Compound & Space group & Case & Functional & Result \\
\hline
Ta4CoN2 & Cmcm, no. 63 & (010)-oriented surface & r2SCAN & WF 3.72 eV \\
CaFeScO4 & Pmc2_1, no. 26 & - & r2SCAN+U & site magnetic moment (max.) 3.98 μB; spontaneous magnetization 0.00 T; energy advantage of parallel spin alignment over the best alternative arrangement -83 meV per magnetic atom \\
Cs10CrAs14O4I2 & P1 & - & r2SCAN & r2SCAN electronic dielectric constant 4.24 \\
Ga2RuO5 & Pc & - & r2SCAN & calculated band gap 0.11 eV \\
Ba2MoO4 & I4/mmm, no. 139 & - & PBEsol+DMFT at 600 K, paramagnetic & m*/m_DFT from DMFT 2.39; Sommerfeld constant per formula unit calculated within DMFT 18.5 mJ/(mol K²); maximum root-mean-square z component of the instantaneous local moment in DMFT 1.95 μB; maximum single-axis long-lived local moment of the paramagnetic phase from DMFT 1.12 μB; DMFT band gap in the paramagnetic phase 0.0 eV \\
Zr6SnSi2 & I4/mcm, no. 140 & - & r2SCAN & magnetization M 0.00 μB/atom \\
Fr2SrCdAt6 & P-3m1, no. 164 & - & HSE06 & calculated direct gap Eg^dir 2.31 eV \\
Sr2LaCoO5 & Fmmm, no. 69 & - & r2SCAN+U & heat of formation -2.75 eV per atom \\
Hf4Mn3Co2Ga3 & C2/m, no. 12 & - & r2SCAN & volume 15.5 Å^3/atom \\
BaCuFeO3 & P4/nmm, no. 129 & - & r2SCAN+U & site magnetic moment (max.) 3.72 μB; spontaneous magnetization 0.00 T; energy advantage of parallel spin alignment over the best alternative arrangement -144 meV per magnetic atom \\
Ba3Zn3N4 & Pmmm, no. 47 & - & r2SCAN & volume 20.2 Å^3/atom \\
GaHfSbO6 & P321, no. 150 & - & r2SCAN+rVV10 & volumetric mass density 7.81 g/cc; energy relative to competing phases 52 meV/atom; cohesive energy Ec 5.77 eV per atom \\
CaBe(CO3)2 & C2, no. 5 & (11-1)-oriented surface & r2SCAN & γ_surf 0.73 J/m2 \\
Yb2MnFeO6 & P2_1/c, no. 14 & - & r2SCAN & volumetric mass density 8.47 g/cc; energy relative to competing phases -1 meV/atom; cohesive energy Ec 5.62 eV per atom \\
EuPtTiTe5 & P21/m & - & r2SCAN & volumetric mass density 7.20 g/cc; energy relative to competing phases 84 meV/atom; cohesive energy Ec 3.87 eV per atom; Fermi-level density of states 0.22 per eV per atom \\
Ho3Fe11B4 & P6/mmm, no. 191 & - & r2SCAN & heat of formation -0.22 eV per atom \\
V3CS2 & P6_3/mmc, no. 194 & - & r2SCAN & shear modulus G 97 GPa; elastic modulus 235 GPa \\
ZrNbFe2Co2AlSn & P-4m2, no. 115 & (211)-oriented surface & r2SCAN+rVV10 & γ_surf 2.49 J/m2 \\
Sr2CuNiCoFeN4 & Pccm & - & r2SCAN & site magnetic moment (max.) 2.93 μB; spontaneous magnetization 0.00 T; magnitude of the spin polarization at the Fermi level 0.00 %; energy advantage of parallel spin alignment over the best alternative arrangement -229 meV per magnetic atom \\
Al2W3N6 & P6322 & - & r2SCAN & magnetization M 0.00 μB/atom \\
Cu5FeO4 & C2, no. 5 & - & HSE06 & site magnetic moment (max.) 3.68 μB; spontaneous magnetization 0.00 T; energy advantage of parallel spin alignment over the best alternative arrangement -266 meV per magnetic atom \\
CsPt2Al & I-42d, no. 122 & - & HSE06 & calculated direct gap Eg^dir 0.67 eV; calculated SOC-corrected band gap 0.40 eV \\
FeV2O4 & Fd-3m, no. 227 & - & r2SCAN+U+rVV10 & bulk modulus 188 GPa \\
TeO3 & R-3c & - & SCAN & magnetization M 0.00 μB/atom \\